DFT results

Calculations on the (11$\bar{2}$0) GaAlNAs surface in R3m, No. 160 (5.3 Å film) with r2SCAN+rVV10 (remark: doubtful: it includes the strain energy of another functional's geometry) yield a surface energy σ of 0.69 J/m^2. Calculations on Ge$_{3}$SeS$_{5}$ in C2, No. 5 with DFT-PBE yield a Se–neighbour distance averaged over the 2 closest atoms of 2.391 angstrom and a S–neighbour distance averaged over the 2 closest atoms of 2.250 angstrom. With DFT-r2SCAN, we obtain for the (0001) hexagonal vanadium disilicide surface (4.2 Å film) an electronic density of states near the Fermi level (within about 0.2 eV) of 0.724 states/eV per atom. Calculations on cubic Rb$_{3}$Bi in Fm$\bar{3}$m, No. 225 with PBE+D3 yield a formation energy of -0.35 eV/atom.